Computed values

Calculations on Pt6ZnSb (space group #225) with PBEsol yield an average volume per atom of 15.4 Å³/atom.
Calculations on Pb3SrO4 (space group #65) with mBJ (remark: doubtful) yield a hole conductivity effective mass (directional harmonic mean) of 0.207 m_e.
With non-SCC DFTB (tight binding), we obtain for w-BN (space group P63mc) (+2.25% shear strain between [11-20] and [1-100]) a lowest optical phonon frequency at Γ (imaginary shown as negative) of 461.3 cm⁻¹.
With PBEsol, we obtain for NaSnAs (space group P3m1) an average volume per atom of 27.1 Å³/atom.
Calculations on La4Al2O (space group #139) with HSE03 yield an average volume per atom of 28.8 Å³/atom.
With r2SCAN, we obtain for Li2Ca4PNSe2 (space group #139) a ΔHf of -1.37 eV/atom.
Calculations on CoNi2Ga3 (space group #123) with HSE06 yield an average volume per atom of 11.8 Å³/atom.
Calculations on HfPd2Te6 (space group #148) with PBEsol+DMFT yield a largest screened d-shell local moment in the paramagnetic phase of 0.030 Bohr magnetons, a largest equal-time local magnetic moment of any d shell of 0.828 Bohr magnetons and a quasiparticle mass enhancement of 1.016.
With HISS, we obtain for Zr2CN (space group #59) a density of states N(E) averaged over approximately EF ± 0.2 eV of 0.159 states/eV per atom.
Calculations on D022 TaNi3 ((001) plane strained biaxially by -2.4%) with PET-OMat-S (machine-learned potential) yield a lowest optical phonon frequency at Γ (imaginary shown as negative) of 143.1 cm⁻¹.
Calculations on yttrium orthoaluminate (space group #74) with r2SCAN yield a ΔHf of -3.62 eV/atom. In the lab, YAlO3 (perovskite, Pnma) shows a formation enthalpy of -1813.4 kJ/mol (298 K).
With RPA@r2SCAN, we obtain for GaB4N4Sb (space group #44) a ΔHf of -0.20 eV/atom.
With r2SCAN+rVV10, we obtain for Zn7S2Te5 (space group #160) a ΔHf of -0.61 eV/atom.
With r2SCAN, we obtain for Al3PAsSb (space group Cm) a lowest optical phonon frequency at Γ (imaginary shown as negative) of 84.48 cm⁻¹, an isotropic average of the lattice thermal conductivity tensor at 300 K of 36.73 W/mK and a directionally averaged lattice thermal conductivity at 300 K without isotope scattering of 37.27 W/mK.
Calculations on Sr4CaCdO6 (space group C2/m) with r2SCAN yield a ΔHf of -2.71 eV/atom.
With LDA, we obtain for wurtzite CdS (space group P63mc) (-2.25% uniaxial strain along [1-100], other dimensions held) a strain energy per atom of 3.569 meV/atom and a σ_uniaxial (tensile > 0) of -2.113 GPa.
Calculations on AlCrO2Cl2 (space group #25) with r2SCAN+D3(BJ) yield an average volume per atom of 15.3 Å³/atom.
Calculations on Rh2PdZn3 (space group P4/mmm) with optB86b-vdW yield a density of states N(E) averaged over approximately EF ± 0.2 eV of 0.420 states/eV per atom.
With LDA, we obtain for ordered Hf0.5Ti0.5Au (space group #99) ((001) plane strained biaxially by -1.5%) an average volume per atom of 16.9 Å³/atom.
With PBEsol, we obtain for MgCu2SiS4 (space group #121) a ΔHf of -0.75 eV/atom.
Calculations on MgSc2SiO6 (space group #148) with PBEsol (remark: doubtful) yield a hole conductivity effective mass (directional harmonic mean) of 2.395 m_e.
With HSE06, we obtain for Ti2AlN (space group #194) ((0001) plane strained biaxially by -0.5%) an average volume per atom of 12.8 Å³/atom.
Calculations on ZnSiSb2 (space group I-42d) with PBEsol (remark: doubtful) yield an orientationally averaged electronic relative permittivity εr,∞ of 17.09 and a mean long-wavelength refractive index of 4.134.
With r2SCAN+D3(BJ), we obtain for AgHS (space group #39) ((100) plane strained biaxially by -0.75%) (remark: doubtful: it relaxed to a cell whose proportions differ from the given one's by over 8%) a lowest optical phonon frequency at Γ (imaginary shown as negative) of 49.66 cm⁻¹.